Within rMS-RPBEl, C2 F6 Si1 Ti6 (P-31m) (remark: doubtful: it includes the strain energy of another functional's geometry) is found to have a formation energy of -1.82 eV/atom. TaAs (tantalum arsenide) (P6$_{3}$/mmc) was studied in hybrid DFT (HSE06) (remark: doubtful: it includes the strain energy of another functional's geometry), where its formation energy equals -0.61 eV/atom. Within DFT-PBEsol, Br3 Cl2 Cs2 In1 (Cm) is found to have a formation energy of -1.56 eV/atom. Ti2GaC (R-3m) was studied in DFT (LDA) (remark: doubtful: it includes the strain energy of another functional's geometry), where its formation energy equals -0.79 eV/atom. SnAsTe3 (R3m) was studied in r²SCAN+rVV10+SOC (remark: doubtful: it includes the strain energy of another functional's geometry), where its formation energy equals -0.09 eV/atom. Ga4 Ge2 La1 Rh1 (P4/mmm) was studied in BEEF-vdW, where its formation energy equals -0.47 eV/atom. Ti4Tl3InSn4 (Cm) was studied in DFT (r2SCAN), where its formation energy equals -0.03 eV/atom. Within PET-OMat-S (machine-learned potential), In4 Pd1 Zn1 (P4/mmm) is found to have a formation energy of -0.21 eV/atom.